DFT results

compound & case & functional & remark & ¹¹⁵In quadrupolar coupling constant C_Q [MHz] & quadrupolar asymmetry parameter η$_{Q}$ \\
\hline
amorphous InGaZnO4 of low density (4.75 g/cm³) & In atom (with a share of the trapped electrons; neighbours O at 2.10, 2.14 and 2.21 Å; nearest metal Zn at 2.63 Å; 4.96 Å from the defect) at interstitial H (charge -1; as a hydroxyl; nearest metals Zn at 2.4 Å, In at 2.7 Å, Ga at 3.0 Å, Zn at 3.4 Å and Zn at 4.0 Å) & HSE06 on r²SCAN geometries & such values missed their lab check, which had only other elements; a learned potential made the glass; metals trap two of the electrons, and in HSE06 such forms are almost never as stable as charge +1; includes a lasting rearrangement of the glass & -350 & 0.23 \\